r2SCAN run on HoReB4 (Pbam) finished: resistivity–mean free path product along the worst axis = 44.0 ×10⁻¹⁶ Ω m²
r2SCAN+rVV10 run on CuInGa4Se8 (P-42m) finished: Ga–Se nearest-neighbor distance = 2.39 Å, Cu–Se nearest-neighbor distance = 2.41 Å, In–Se nearest-neighbor distance = 2.59 Å
r2SCAN run on RbMnNpO6 (P312) finished: Mn–O nearest-neighbor distance = 1.90 Å, Np–O nearest-neighbor distance = 2.01 Å, Rb–O nearest-neighbor distance = 2.89 Å
r2SCAN run on MgNi12B5 (Immm) finished: EFG tensor eigenvalue Vzz for Mg = -0.81 ×10²¹ V/m², quadrupole asymmetry parameter for magnesium = 0.72, absolute value of eQV_zz/h at the magnesium nucleus = 3.89 MHz, highest Mg NQR frequency = 1.08 MHz
r2SCAN run on Ta2VCo9 (P4/mmm) finished: EFG tensor eigenvalue Vzz for Ta = -0.34 ×10²¹ V/m², quadrupole asymmetry parameter for tantalum = 0.00, absolute value of eQV_zz/h at the tantalum nucleus = 26.0 MHz, highest Ta NQR frequency = 5.56 MHz, EFG tensor eigenvalue Vzz for V = 0.38 ×10²¹ V/m², quadrupole asymmetry parameter for vanadium = 0.00
r2SCAN run on Nb15MoO40F (C2) finished: elastic tensor component C44 = 49.3 GPa, elastic tensor component C55 = 71.8 GPa, elastic tensor component C66 = 41.8 GPa, elastic tensor component C15 = -37.8 GPa, elastic tensor component C25 = -10.7 GPa, elastic tensor component C35 = 27.1 GPa
r2SCAN run on Al5P3Se3 (Pmm2) finished: elastic shear modulus = 34.7 GPa, tensile modulus = 87.4 GPa, Poisson coefficient = 0.26, mass density = 3.11 g/cm^3, modulus of hydrostatic compression = 60.5 GPa, universal anisotropy factor AU = 0.98
r2SCAN+rVV10 run on Li2S·5H2O (Cmcm) finished: hole effective mass along [100] = 3.6 m_e, m*h,∥c = 10 m_e, hole effective mass along the b axis = 25 m_e